| Formula | Space group | Case | Functional | Remark | Result |
|---|---|---|---|---|---|
| diamond cubic Si | Fd-3m | Ag on Si's site next to interstitial H, net spin 2 μB at charge 0 and 1 μB at charge -1 | DD-r2SCAN + one-dimensional multiphonon theory with HSE06 coupling | the spin is unsure; from an extrapolated curve; such values missed their lab check badly, and real capture can be far faster | direct MPE electron capture cross section at room temperature (initial charge 0) 9.7e-18 cm² |
| beta-Si3N4 | P63/m | interstitial Si, net spin 1 μB at charge -3 and 0 μB at charge -4, in a metastable form at charge -3 | HSE06 + one-dimensional multiphonon theory | an unsure charge correction; the repulsion is overstated; such values missed their lab check badly, and real capture can be far faster | direct MPE electron capture cross section at room temperature (initial charge -3) 8.3e-23 cm²; direct MPE electron capture cross section at 450 K (initial charge -3) 7.1e-22 cm²; C_n (300 K, direct multiphonon capture, defect charge q = -3 before capture) 1.1e-15 cm³/s; thermal activation energy of σ_n near 300 K, electron capture at q = -3 0.15 eV |
| alpha-quartz SiO2 | P3221 | Sn on Si's site next to a vacancy of O, net spin 1 μB at charge -1 and 0 μB at charge -2 | r2SCAN + one-dimensional multiphonon theory with HSE06 coupling | the same atoms are lower as another defect; the repulsion is overstated; such values missed their lab check badly, and real capture can be far faster | direct MPE electron capture cross section at room temperature (initial charge -1) 3.3e-22 cm² |
| 4H-SiC | P6₃mc | B atom occupying a Si lattice site (B_Si), Si_h site, net magnetic moment 1 μB when the charge is 0 and 0 μB when it is -1 | r2SCAN + one-dimensional multiphonon theory with HSE06 coupling | from an extrapolated curve; near or past the s-wave limit, so it only shows fast capture; such values missed their lab check badly, and real capture can be far faster | direct multiphonon hole capture cross-section at room temperature, charge state -1 2.2e-14 cm² |